Pd$_2$Ca (Imma, no. 74) | PET-OMat-S (machine-learned potential) | formation energy from the elements -0.52 eV per atom
CoCd$_4$ (I4/m, no. 87), +2.25% (001) biaxial strain | HSE06 | calculated bandgap 0.00 eV
PtAu4 (I4/m), -0.75% biaxial strain in the (100) plane | HSE06 | DOS within ~0.2 eV of E$_F$ 0.264 states/eV per atom | E(ε) − E(0) 0.885 meV/atom | average in-plane stress (tensile positive) -1.111 GPa
NiRu3Co4 (C222) | PBEsol | polycrystalline P-wave velocity 6.642 km/s | transverse sound velocity v$_t$ of the polycrystalline aggregate 3.772 km/s | elastic Debye temperature θ$_D$ 554.1 K
ScYGe (P4/nmm, no. 129) | r2SCAN | formation energy from the elements -0.85 eV per atom
TiHf$_2$S$_2$Se$_4$ (P3m1, no. 156), -4.5% (0001) biaxial strain | r²SCAN+D3(BJ) | cell length a 3.482 Å | lattice parameter c 18.48 Å | ρ 6.720 g cm⁻³ | average nearest-neighbor distance 2.552 Å | shortest center-to-vertex distance in the S coordination polyhedron 2.508 Å | maximum distance from S to its first-shell neighbors 2.510 Å
MoSi2-type Ti2Pd (I4/mmm), -1.5% biaxial strain in the (110) plane | PET-MAD-S 1.6 (machine-learned potential) | softest optical mode frequency at q = 0 (negative if unstable) 163.3 1/cm
ordered Ga$_{0.75}$Al$_{0.25}$Sb$_{0.25}$As$_{0.75}$ (Amm2, no. 38) | PBEsol | bulk modulus K 63 GPa